compound, case, theory, remark, core-level In 3d binding-energy shift (relative to its element's mean in the defect-free film) [eV]
a-InGaZnO4 obtained at a quenching rate of 3 K ps⁻¹, "In atom (neighbours O at 2.05, 2.15, 2.16, 2.21, 2.22 and 2.25 Å; nearest metal Ga at 3.01 Å), quenched structure 4, no defects", r²SCAN ΔSCF, not checked against measurements; a learned potential made the glass, -0.07